First-principles data

trigonal YTlGeBr$_{6}$ (P312) was studied in SevenNet-l3i5 (machine-learned potential) (remark: without LO-TO splitting), where its highest optical phonon frequency at Γ equals 177 cm^-1.
Within HSE06, cubic MnPd$_{7}$ (Fm$\bar{3}$m) (in the MnFe$_{7}$ lattice) (remark: without LO-TO splitting) is found to have a highest optical phonon frequency at Γ of 305 cm^-1.
MgZnO2 (I41/amd) (at 7.5 GPa) was studied in PBEsol (remark: without LO-TO splitting), where its highest optical phonon frequency at Γ equals 526 cm^-1.
Within PBEsol, tetragonal Hf$_{2}$Zr$_{3}$Zn (P4/mmm) (remark: without LO-TO splitting) is found to have a highest optical phonon frequency at Γ of 183 cm^-1.
trigonal PbCdSe$_{2}$ (P3m1) was studied in r2SCAN+rVV10 (remark: without LO-TO splitting), where its highest optical phonon frequency at Γ equals 218 cm^-1.
trigonal GaAl$_{3}$AsBi$_{3}$ (P3m1) (in the GaAl$_{3}$AsSb$_{3}$ lattice) was studied in r2SCAN (remark: without LO-TO splitting), where its highest optical phonon frequency at Γ equals 371 cm^-1.
BaAgGa3 (I4mm) (+0.8% biaxial strain in the (001) plane) was studied in r2SCAN (remark: without LO-TO splitting), where its highest optical phonon frequency at Γ equals 164 cm^-1.
Within r2SCAN+D4, orthorhombic Bi$_{2}$S$_{2}$BrI (Pmm2) (remark: without LO-TO splitting) is found to have a highest optical phonon frequency at Γ of 220 cm^-1.
Within PBEsol, tetragonal Ti$_{4}$Pt$_{4}$PbSi$_{3}$ (I$\bar{4}$2m) (remark: without LO-TO splitting) is found to have a highest optical phonon frequency at Γ of 356 cm^-1.
Within PBEsol, orthorhombic W$_{2}$IrRh (Cmmm) (remark: without LO-TO splitting) is found to have a highest optical phonon frequency at Γ of 224 cm^-1.
Within GFN1-xTB (tight binding), tetragonal ordered InP$_{0.8}$As$_{0.2}$ (I$\bar{4}$) (remark: without LO-TO splitting) is found to have a highest optical phonon frequency at Γ of 348 cm^-1.
SrCaS2 (R-3m) was studied in vdW-DF-cx (remark: without LO-TO splitting), where its highest optical phonon frequency at Γ equals 256 cm^-1.
2H-VTe$_{2}$ was studied in r2SCAN+rVV10 (remark: without LO-TO splitting), where its highest optical phonon frequency at Γ equals 300 cm^-1.
Within r2SCAN, tetragonal PbSn$_{4}$SeTe$_{4}$ (I4/mmm) (remark: without LO-TO splitting) is found to have a highest optical phonon frequency at Γ of 120 cm^-1.
rhombohedral ordered Ga$_{0.75}$Al$_{0.25}$As (R3m) was studied in PBEsol (remark: without LO-TO splitting), where its highest optical phonon frequency at Γ equals 366 cm^-1.
cubic Pd$_{3}$Al (Pm$\bar{3}$m) was studied in PBEsol (remark: without LO-TO splitting), where its highest optical phonon frequency at Γ equals 240 cm^-1.